Q: What does DFT-PBEsol give for a (010)-oriented intermetallic Co4Ni surface [Immm, orthorhombic] (t_film = 7.0 Å)?
A: The magnetic moment is 1.51 μB per atom.

Task: estimate the DFT-r2SCAN result for Co(Ni) in manganese nickel gold nitride Mn4NiAuN2 [P-6m2, hexagonal] (sublattice concentration 1/4).
Answer: density of states within about 0.4 eV of the Fermi level 0.555 states/eV per atom, spin polarisation near the Fermi level -13.85 %, net spin moment of the cell 52.4 μB and largest spin moment on one atom 3.029 μB

Q: What does DFT-r2SCAN give for A15 PtNb3?
A: The formation energy is -0.46 eV per atom.

Q: What does DFT-r2SCAN give for the (110) facet of tin germanide SnGe2 [Cmcm, orthorhombic] (8.2-Å-thick slab passivated with hydrogen)?
A: The electron affinity is 3.51 eV.